Within DFT-r2SCAN, substitutional Ni on the Si site (NiSi) in amorphous Hf18.18Si18.18N18.18O45.45 (at.%) (site-averaged, EF at VBM, μ from fcc Ni and elemental Si) (remark: the same calculation in HSE06 failed its lab check in oxides; a learned potential made the glass) is found to have a formation energy (charge +1) of 5.61 eV, a formation energy (charge 0) of 6.13 eV, a formation energy (charge -1) of 6.74 eV, a formation energy (charge -2) of 8.14 eV and a formation energy (charge -3) of 11.16 eV.

amorphous (Al2O3)0.505(Lu2O3)0.297(SiO2)0.198 was studied in r2SCAN+rVV10 (remark: a learned potential made the glass; this method failed its lab check; its conductivities tend to be low), where its Allen-Feldman thermal conductivity at 300 K equals 0.802 W/(m K) and its thermal diffusivity at 300 K equals 0.349 mm²/s.